Computed values

Compound & System & Theory & Remark & Result \\
\hline
fluorinated monoclinic HfO2(-111), with 18.3 F per nm² & ligand transfer F* + TiCl4 → Cl* + TiFCl3, which hands Cl to a top Hf atom (originally bonded to 5 F and 3 O; already with 2 Cl in place of as many F; already 2.8 Å from its original site), 1.31 nm² cell & transition-state theory on r2SCAN+rVV10 & this method missed its lab check on barriers; a higher saddle may lie on the way; a ligand has nearly transferred in the adsorbed state; a lower path may exist; the barrier may be largely the molecule's release from another site; the starting surface has a lower form; the surface is metastable, as it has a lower form & log10 of the unimolecular rate constant in s⁻¹ at 150 °C, adsorbed state to transition state -6.1; log10 of the unimolecular rate constant in s⁻¹ at 250 °C, adsorbed state to transition state -2.6; log10 of the unimolecular rate constant in s⁻¹ at 350 °C, adsorbed state to transition state -0.2 \\
β-Si3N4(0001) surface with 6.0 NH2 groups and 6.0 NH groups per nm² & etch step (*N)2(*NH)Si(OH) + HF(g) + H2O(g) → (*N)2SiF(OH)···*NH2 + H2O(g) (HF adding across the Si-N back bond (to *NH), with H2O as the proton's relay), cell area 1.50 nm² & transition-state theory on HSE06-D3(BJ)//r2SCAN+rVV10 with a CCSD(T) cluster correction & r2SCAN+rVV10 missed its lab check on barriers; a proton is already shared or passed in the adsorbed state; the products lie above the transition state; this method's largest rise lies between other states & common logarithm of the rate coefficient in s⁻¹ for crossing the barrier from the adsorbed state at 25 °C -10.3; common logarithm of the rate coefficient in s⁻¹ for crossing the barrier from the adsorbed state at 250 °C -0.8; common logarithm of the rate coefficient in s⁻¹ for crossing the barrier from the adsorbed state at 600 °C 4.2 \\
(101)-oriented alpha-cristobalite SiO2 with a silanol number of 4.9 OH/nm2 (all single silanols) & reaction O-H* + SiH3(NsBu2) → O-SiH2(NsBu2)* + H2 (first ligand exchange; NsBu2 = di-sec-butylamido), cell area 1.63 nm² & transition-state theory on HSE06-D3(BJ)//r2SCAN+rVV10 & r2SCAN+rVV10 missed its lab check on barriers & common logarithm of the rate coefficient in s⁻¹ for reaction from the adsorbed state at T = 100 °C -7.9; common logarithm of the rate coefficient in s⁻¹ for reaction from the adsorbed state at T = 200 °C -3.7; common logarithm of the rate coefficient in s⁻¹ for reaction from the adsorbed state at T = 300 °C -0.9; common logarithm of the rate coefficient in s⁻¹ for reaction from the adsorbed state at T = 400 °C 1.0 \\
Si(111) with a monolayer of H (one on each outermost Si atom) & etch step (*Si)2SiBr2 → the surface without it + SiBr2(g) (SiBr2 leaving; once the site has reacted with 1 HBr), cell area 1.15 nm² & transition-state theory on rev-vdW-DF2//r2SCAN+rVV10 & r2SCAN+rVV10 missed its lab check on barriers; the products lie above the transition state; the saddle may be that of another motion & log10 of the barrier-crossing rate constant in s⁻¹ at 25 °C -23.0; log10 of the barrier-crossing rate constant in s⁻¹ at 250 °C -6.8; log10 of the barrier-crossing rate constant in s⁻¹ at 600 °C 1.8 \\